Simulation summary

* hexagonal Ti5Ge3 (space group P63/mcm), Ti-site Cu (Cu_Ti) (15-fold site), 1/20 substitution: HSE06 density of states within about 0.4 eV of the Fermi energy 0.418 states/eV per atom